Computed values

bulk diffusion of Zr in Mo; GGA-PBEsol (remark: the same calculation in r2SCAN missed its lab check); ΔE_sub of Zr relative to the most stable Zr state there 0.00 eV; energy of the Zr_Mo–v_Mo pair above the most favourable Zr configuration there 2.82 eV